Computed values

When Ag2ZrTe3 [C2/m] is calculated with r2SCAN, the κph,a (300 K, r2SCAN BTE) is 0.85 W/(m K), the lattice thermal conductivity along the b axis at 300 K (BTE, r2SCAN) is 1.19 W/(m K), the c-axis phonon thermal conductivity κph at T = 300 K (Boltzmann transport equation, r²SCAN meta-GGA) is 0.73 W/(m K), the Λ50 at 300 K (phonon BTE, r2SCAN) is 46.9 nm, the isotopically pure average lattice thermal conductivity at 300 K (r2SCAN, BTE) is 0.93 W/(m K) and the 4ph scattering rate Γ_4ph normalised by the total rate for heat-carrying modes at 300 K (BTE with r2SCAN force constants) is 15.1 %.
When AsIZn₂ [I4̄2d] is calculated with r2SCAN, the κph,a (300 K, r2SCAN BTE) is 0.82 W/(m K), the lattice thermal conductivity along the b axis at 300 K (BTE, r2SCAN) is 0.82 W/(m K), the c-axis phonon thermal conductivity κph at T = 300 K (Boltzmann transport equation, r²SCAN meta-GGA) is 0.97 W/(m K), the Λ50 at 300 K (phonon BTE, r2SCAN) is 9.5 nm, the isotopically pure average lattice thermal conductivity at 300 K (r2SCAN, BTE) is 0.88 W/(m K) and the 4ph scattering rate Γ_4ph normalised by the total rate for heat-carrying modes at 300 K (BTE with r2SCAN force constants) is 24.1 %.
When CrSe₃Si [R3̄] is calculated with r²SCAN+rVV10 (remark: without scattering by spins), the κph,a (300 K, r2SCAN BTE) is 25.44 W/(m K), the lattice thermal conductivity along the b axis at 300 K (BTE, r2SCAN) is 25.44 W/(m K), the c-axis phonon thermal conductivity κph at T = 300 K (Boltzmann transport equation, r²SCAN meta-GGA) is 2.15 W/(m K), the isotopically pure average lattice thermal conductivity at 300 K (r2SCAN, BTE) is 18.41 W/(m K) and the highest directional κL at 300 K (r2SCAN+vdW) is 25.4 W/(m K).
We ran r²SCAN+rVV10 on olivine-type Ca₂Se₄Si and found that its κph,a (300 K, r2SCAN BTE) is 1.55 W/(m K), its lattice thermal conductivity along the b axis at 300 K (BTE, r2SCAN) is 2.38 W/(m K), its c-axis phonon thermal conductivity κph at T = 300 K (Boltzmann transport equation, r²SCAN meta-GGA) is 3.15 W/(m K), its Λ50 at 300 K (phonon BTE, r2SCAN) is 30.3 nm, its isotopically pure average lattice thermal conductivity at 300 K (r2SCAN, BTE) is 2.42 W/(m K) and its 4ph scattering rate Γ_4ph normalised by the total rate for heat-carrying modes at 300 K (BTE with r2SCAN force constants) is 10.3 %.
We ran r2SCAN on Gd₄NaS₅ [Immm] (remark: without scattering by electrons or spins; metallic, and in good metals electrons carry most of the heat; the lattice part leaves out scattering by electrons, so may be too high) and found that its κph,a (300 K, r2SCAN BTE) is 17.67 W/(m K), its lattice thermal conductivity along the b axis at 300 K (BTE, r2SCAN) is 21.44 W/(m K), its c-axis phonon thermal conductivity κph at T = 300 K (Boltzmann transport equation, r²SCAN meta-GGA) is 8.73 W/(m K), its isotopically pure average lattice thermal conductivity at 300 K (r2SCAN, BTE) is 16.62 W/(m K) and its r2SCAN-BTE phonon thermal conductivity at 300 K, maximised over all directions is 21.44 W/(m K).
We ran r2SCAN on B₄DyW [Pbam] and found that its κph,a (300 K, r2SCAN BTE) is 37.01 W/(m K), its lattice thermal conductivity along the b axis at 300 K (BTE, r2SCAN) is 32.86 W/(m K), its c-axis phonon thermal conductivity κph at T = 300 K (Boltzmann transport equation, r²SCAN meta-GGA) is 44.66 W/(m K), its Λ50 at 300 K (phonon BTE, r2SCAN) is 244.6 nm, its isotopically pure average lattice thermal conductivity at 300 K (r2SCAN, BTE) is 41.49 W/(m K) and its 4ph scattering rate Γ_4ph normalised by the total rate for heat-carrying modes at 300 K (BTE with r2SCAN force constants) is 2.2 %.
We ran r2SCAN on Ag2InGaS4 [I-4] and found that its κph,a (300 K, r2SCAN BTE) is 0.85 W/(m K), its lattice thermal conductivity along the b axis at 300 K (BTE, r2SCAN) is 0.85 W/(m K), its c-axis phonon thermal conductivity κph at T = 300 K (Boltzmann transport equation, r²SCAN meta-GGA) is 0.74 W/(m K), its Λ50 at 300 K (phonon BTE, r2SCAN) is 15.5 nm, its isotopically pure average lattice thermal conductivity at 300 K (r2SCAN, BTE) is 0.82 W/(m K) and its 4ph scattering rate Γ_4ph normalised by the total rate for heat-carrying modes at 300 K (BTE with r2SCAN force constants) is 34.3 %.
We ran r2SCAN on chalcopyrite AgAlSe2 [I-42d] and found that its κph,a (300 K, r2SCAN BTE) is 0.90 W/(m K), its lattice thermal conductivity along the b axis at 300 K (BTE, r2SCAN) is 0.90 W/(m K), its c-axis phonon thermal conductivity κph at T = 300 K (Boltzmann transport equation, r²SCAN meta-GGA) is 0.72 W/(m K), its Λ50 at 300 K (phonon BTE, r2SCAN) is 9.0 nm, its isotopically pure average lattice thermal conductivity at 300 K (r2SCAN, BTE) is 0.84 W/(m K) and its 4ph scattering rate Γ_4ph normalised by the total rate for heat-carrying modes at 300 K (BTE with r2SCAN force constants) is 36.0 %.
When HgTe₄Zn₃ [Pmn2₁] is calculated with r2SCAN, the κph,a (300 K, r2SCAN BTE) is 2.54 W/(m K), the lattice thermal conductivity along the b axis at 300 K (BTE, r2SCAN) is 2.13 W/(m K), the c-axis phonon thermal conductivity κph at T = 300 K (Boltzmann transport equation, r²SCAN meta-GGA) is 2.95 W/(m K), the Λ50 at 300 K (phonon BTE, r2SCAN) is 103.8 nm, the isotopically pure average lattice thermal conductivity at 300 K (r2SCAN, BTE) is 2.57 W/(m K) and the 4ph scattering rate Γ_4ph normalised by the total rate for heat-carrying modes at 300 K (BTE with r2SCAN force constants) is 20.1 %.
When monoclinic CaO₆Sr₂W is calculated with r2SCAN, the κph,a (300 K, r2SCAN BTE) is 2.63 W/(m K), the lattice thermal conductivity along the b axis at 300 K (BTE, r2SCAN) is 2.49 W/(m K), the c-axis phonon thermal conductivity κph at T = 300 K (Boltzmann transport equation, r²SCAN meta-GGA) is 2.70 W/(m K), the Λ50 at 300 K (phonon BTE, r2SCAN) is 27.2 nm, the isotopically pure average lattice thermal conductivity at 300 K (r2SCAN, BTE) is 2.67 W/(m K) and the 4ph scattering rate Γ_4ph normalised by the total rate for heat-carrying modes at 300 K (BTE with r2SCAN force constants) is 11.4 %.
When In₂SnTe [I4̄2d] is calculated with r²SCAN+rVV10, the κph,a (300 K, r2SCAN BTE) is 4.12 W/(m K), the lattice thermal conductivity along the b axis at 300 K (BTE, r2SCAN) is 4.12 W/(m K), the c-axis phonon thermal conductivity κph at T = 300 K (Boltzmann transport equation, r²SCAN meta-GGA) is 3.66 W/(m K), the Λ50 at 300 K (phonon BTE, r2SCAN) is 100.8 nm, the isotopically pure average lattice thermal conductivity at 300 K (r2SCAN, BTE) is 3.99 W/(m K) and the 4ph scattering rate Γ_4ph normalised by the total rate for heat-carrying modes at 300 K (BTE with r2SCAN force constants) is 22.0 %.
In the lab, Al5BO9 (Cmc21) shows a thermal conductivity of 4.96 W/(m K) (ceramic, 298 K, 99% dense). We ran r2SCAN on mullite-type Al₅BO₉ and found that its κph,a (300 K, r2SCAN BTE) is 11.60 W/(m K), its lattice thermal conductivity along the b axis at 300 K (BTE, r2SCAN) is 6.85 W/(m K), its c-axis phonon thermal conductivity κph at T = 300 K (Boltzmann transport equation, r²SCAN meta-GGA) is 9.26 W/(m K), its Λ50 at 300 K (phonon BTE, r2SCAN) is 72.5 nm, its isotopically pure average lattice thermal conductivity at 300 K (r2SCAN, BTE) is 9.26 W/(m K) and its 4ph scattering rate Γ_4ph normalised by the total rate for heat-carrying modes at 300 K (BTE with r2SCAN force constants) is 11.4 %.
We ran r2SCAN on Sc₄SeTe₅ [C2/m] (remark: without scattering by electrons) and found that its κph,a (300 K, r2SCAN BTE) is 2.01 W/(m K), its lattice thermal conductivity along the b axis at 300 K (BTE, r2SCAN) is 3.40 W/(m K), its c-axis phonon thermal conductivity κph at T = 300 K (Boltzmann transport equation, r²SCAN meta-GGA) is 1.42 W/(m K), its isotopically pure average lattice thermal conductivity at 300 K (r2SCAN, BTE) is 2.30 W/(m K) and its r2SCAN-BTE phonon thermal conductivity at 300 K, maximised over all directions is 3.40 W/(m K).
We ran r2SCAN on M-fergusonite NbO₄Pr and found that its κph,a (300 K, r2SCAN BTE) is 3.71 W/(m K), its lattice thermal conductivity along the b axis at 300 K (BTE, r2SCAN) is 2.95 W/(m K), its c-axis phonon thermal conductivity κph at T = 300 K (Boltzmann transport equation, r²SCAN meta-GGA) is 4.16 W/(m K), its Λ50 at 300 K (phonon BTE, r2SCAN) is 9.9 nm, its isotopically pure average lattice thermal conductivity at 300 K (r2SCAN, BTE) is 3.62 W/(m K) and its 4ph scattering rate Γ_4ph normalised by the total rate for heat-carrying modes at 300 K (BTE with r2SCAN force constants) is 19.6 %.
When BCLi [P6₃/mmc] is calculated with r2SCAN, the κph,a (300 K, r2SCAN BTE) is 128.79 W/(m K), the lattice thermal conductivity along the b axis at 300 K (BTE, r2SCAN) is 128.79 W/(m K), the c-axis phonon thermal conductivity κph at T = 300 K (Boltzmann transport equation, r²SCAN meta-GGA) is 27.08 W/(m K), the Λ50 at 300 K (phonon BTE, r2SCAN) is 40.3 nm, the isotopically pure average lattice thermal conductivity at 300 K (r2SCAN, BTE) is 107.67 W/(m K) and the 4ph scattering rate Γ_4ph normalised by the total rate for heat-carrying modes at 300 K (BTE with r2SCAN force constants) is 11.1 %.
We ran r2SCAN on N₃ScY₂ [P3̄m1] and found that its κph,a (300 K, r2SCAN BTE) is 12.09 W/(m K), its lattice thermal conductivity along the b axis at 300 K (BTE, r2SCAN) is 12.09 W/(m K), its c-axis phonon thermal conductivity κph at T = 300 K (Boltzmann transport equation, r²SCAN meta-GGA) is 11.26 W/(m K), its Λ50 at 300 K (phonon BTE, r2SCAN) is 19.8 nm, its isotopically pure average lattice thermal conductivity at 300 K (r2SCAN, BTE) is 11.82 W/(m K) and its 4ph scattering rate Γ_4ph normalised by the total rate for heat-carrying modes at 300 K (BTE with r2SCAN force constants) is 8.9 %.
We ran r²SCAN+rVV10 on chalcopyrite GeSb₂Zn and found that its κph,a (300 K, r2SCAN BTE) is 16.96 W/(m K), its lattice thermal conductivity along the b axis at 300 K (BTE, r2SCAN) is 16.96 W/(m K), its c-axis phonon thermal conductivity κph at T = 300 K (Boltzmann transport equation, r²SCAN meta-GGA) is 16.27 W/(m K), its Λ50 at 300 K (phonon BTE, r2SCAN) is 234.4 nm, its isotopically pure average lattice thermal conductivity at 300 K (r2SCAN, BTE) is 17.15 W/(m K) and its 4ph scattering rate Γ_4ph normalised by the total rate for heat-carrying modes at 300 K (BTE with r2SCAN force constants) is 14.3 %.
When pyrite-type Se₂Zn is calculated with r2SCAN, the κph,a (300 K, r2SCAN BTE) is 1.43 W/(m K), the lattice thermal conductivity along the b axis at 300 K (BTE, r2SCAN) is 1.43 W/(m K), the c-axis phonon thermal conductivity κph at T = 300 K (Boltzmann transport equation, r²SCAN meta-GGA) is 1.43 W/(m K), the Λ50 at 300 K (phonon BTE, r2SCAN) is 11.2 nm, the isotopically pure average lattice thermal conductivity at 300 K (r2SCAN, BTE) is 1.43 W/(m K) and the 4ph scattering rate Γ_4ph normalised by the total rate for heat-carrying modes at 300 K (BTE with r2SCAN force constants) is 12.2 %.
When BeMgTe₂ [I4̄2d] is calculated with r2SCAN, the κph,a (300 K, r2SCAN BTE) is 16.72 W/(m K), the lattice thermal conductivity along the b axis at 300 K (BTE, r2SCAN) is 16.72 W/(m K), the c-axis phonon thermal conductivity κph at T = 300 K (Boltzmann transport equation, r²SCAN meta-GGA) is 14.63 W/(m K), the Λ50 at 300 K (phonon BTE, r2SCAN) is 98.5 nm, the isotopically pure average lattice thermal conductivity at 300 K (r2SCAN, BTE) is 18.52 W/(m K) and the 4ph scattering rate Γ_4ph normalised by the total rate for heat-carrying modes at 300 K (BTE with r2SCAN force constants) is 13.4 %.